crystal  space group  system  functional  surface energy σ [J m⁻²]
orthorhombic copper(I) perrhenate(021) slab  Cmcm, #63  -  r2SCAN+U+rVV10  0.40
hexagonal NiLaLi(30-31) slab  P-62m, #189  spin-restricted  r2SCAN  0.74
orthorhombic PtCaO3(001) slab  Cmcm, #63  -  r2SCAN+rVV10  2.00
orthorhombic Bi2K6O(011) slab  Amm2, #38  -  r2SCAN+rVV10  0.31
orthorhombic LaLi3As2(100) slab  Pmn21, #31  -  r2SCAN  0.71
rhombohedral Sn2MgLi2Se4(0001) slab  R3m, #160  -  r2SCAN+rVV10  0.35
monoclinic ThCN(001) slab  C2/m, #12  -  r2SCAN  1.44
ErRh3Be2  Imma  (121) surface  PBEsol  2.14
K2TiO3  Cc  (010) surface  r2SCAN  0.54
monoclinic BeGe20Si10N40(010) slab  Pm, #6  -  r2SCAN  1.94
orthorhombic Al7As5S3(310) slab  Pmc21, #26  -  r2SCAN+rVV10  0.78
triclinic Mo2RuSc17SbO36(001) slab  P1, #1  -  r2SCAN  0.85